Simulation summary

PET-MAD-S 1.6 (machine-learned potential) gives CsKHfF6 [P312] a C44 of 9.42 GPa, a polycrystalline Poisson's ratio ν (Hill average) of 0.343, a longitudinal sound speed in the polycrystalline material of 2.654 km s⁻¹, a polycrystalline transverse sound velocity of 1.298 km s⁻¹ and a Debye temperature ΘD from the average sound velocity of 152.8 K.

PET-MAD-S 1.6 (machine-learned potential) predicts that Be4MgS2Se3 [Imm2] has a Voigt–Reuss–Hill shear modulus of 42.96 GPa, an E_VRH of 108.2 GPa, a polycrystalline Poisson's ratio ν (Hill average) of 0.259, a longitudinal sound speed in the polycrystalline material of 6.221 km s⁻¹, a polycrystalline transverse sound velocity of 3.548 km s⁻¹ and a Debye temperature ΘD from the average sound velocity of 451.4 K.

DFT (r2SCAN) gives LuMgNO [Pmma] a frequency of the lowest Γ-point optical mode (negative values denote imaginary frequencies) of 75.23 1/cm, a relative permittivity εr (electronic contribution, averaged over directions) of 4.562 and a long-wavelength index of refraction (isotropic average) of 2.136.

hybrid DFT (HSE06) predicts that Hg2SnSiBi4 [I-4] has a formation enthalpy of 0.2 eV per atom.